DFT results

Q: What does LDA give for a (010) slab of orthorhombic zinc monoantimonide (11.7 Å thick film)?
A: The VBM depth below vacuum is 4.53 eV.

Q: What does r²SCAN give for In2GaAlSeS5 (P1)?
A: The ΔEf is -0.81 eV per atom.

Q: What does MACE-MPA-0 (machine-learned potential) give for a neutral In-on-Al antisite defect (In_Al) in ordered In0.5Al0.5Sb (P-4m2, No. 115) (32-atom supercell, elemental reference states)?
A: The formation energy is 0.10 eV.

Q: What does vdW-DF-C09 give for a substitutional Cl impurity at the S site (Cl_S) in ordered GaTe0.25Se0.5S0.25 (R3m, No. 160) (sublattice concentration 1/4) (remark: doubtful: the moment doesn't fit the electron count, so bands are partly filled on this k-mesh)?
A: The total magnetization of the cell is 0.704 μB and the maximum local spin moment is 0.112 μB.

Task: estimate the MACE-MPA-0 (machine-learned potential) result for Y4BiSb3 (Pm-3m, No. 221).
Answer: polycrystalline shear wave velocity 2.324 km s⁻¹ and Debye temperature from elastic constants 245.7 K

Task: estimate the PBE+D3(BJ) result for ordered NbS0.75Se0.5Te0.75 (Pm, No. 6).
Answer: density ρ 6.447 g/cm³, ⟨dNN⟩ 2.555 Å, lattice parameter a 5.991 Å, lattice constant b 3.398 Å, lattice constant c 12.90 Å and conventional unit-cell parameter β 98.60 deg

Q: What does PBE give for a neutral Si-on-Ni antisite defect (Si_Ni) in orthorhombic nickel monosilicide (Pnma, No. 62) (32-atom simulation cell)?
A: The mean outward relaxation of the nearest neighbours around the defect is 0.046 Å and the largest host-atom relaxation distance is 0.151 Å.

Task: estimate the PBE result for ordered PbSnSTe0.5Se0.5 (Pm, No. 6) (remark: doubtful: it includes the strain energy of another functional's geometry).
Answer: formation energy referenced to the R3m phases of PbSnSSe and PbSnSTe 8.339 meV per atom